Within r2SCAN, CaAuGa (Pnma) is found to have a formation energy from the elements of -0.8 eV atom⁻¹.
Within HSE06, scheelite-type LuVO₄ is found to have a formation energy from the elements of -3.1 eV atom⁻¹.
Ca2Mg(CO3)3 (P31c) was studied in r2SCAN, where its formation energy from the elements equals -2.4 eV atom⁻¹.
Pt₅Te₆ (R3̄m) was studied in r²SCAN+D4, where its formation energy from the elements equals -0.4 eV atom⁻¹.
InTiNb₂O₆ (P6₃/mcm) was studied in r2SCAN, where its formation energy from the elements equals -2.4 eV atom⁻¹.
Sn₂O₃ (R3̄) was studied in HSE06+D3, where its formation energy from the elements equals -1.5 eV atom⁻¹.
Within PBEsol, CaBeGe (P6₃/mmc) is found to have a formation energy from the elements of -0.5 eV atom⁻¹.
Within r²SCAN+rVV10, ScAlRhTa₃O₆F₁₂ (P3) is found to have a formation energy from the elements of -3.3 eV atom⁻¹.
Within r2SCAN, NiAs-type BaO (P63/mmc) is found to have a formation energy from the elements of -2.7 eV atom⁻¹. In the lab, BaO (Fm-3m) shows a formation enthalpy of -553.5 kJ/mol.
BiSbSe3 (P2/m) was studied in r²SCAN+rVV10, where its formation energy from the elements equals -0.4 eV atom⁻¹.
Within r2SCAN, Na₂SnBrCl₃ (Imm2) is found to have a formation energy from the elements of -1.6 eV atom⁻¹.
Be₃GeP₂S₂ (P4̄m2) was studied in r2SCAN, where its formation energy from the elements equals -0.8 eV atom⁻¹.